Simulation summary

With DFT (r2SCAN), we obtain for an As dangling bond (backed by one As, one Ga and one In) with added SH near the interface of Al2O3 on As-terminated In0.5Ga0.5As(001) (d = 0.9 Å into In0.5Ga0.5As, interface 1: upper As-term. In0.5Ga0.5As(001)/Al2O3) (remark: one site in one model; one charge is only metastable; a lower structure may be missing; the passivant also bonds to other atoms; the passivant doesn't stay bonded at the defect; the defect moves or rebonds away from this site; the same calculation in HSE06 missed its lab check) an E_t − E_v (0/-1), In0.5Ga0.5As of 0.54 eV and an E_t − E_v (0/-2), In0.5Ga0.5As of 0.44 eV.